DFT results

| Crystal | Space group | Method | Formation energy from the elements [eV/atom] |
|---|---|---|---|
| W3Ti5 | No. 123 | PET-OMAD-S (machine-learned potential) | 0.05 |
| ZnK2MgH5F | No. 107 | r2SCAN | -0.74 |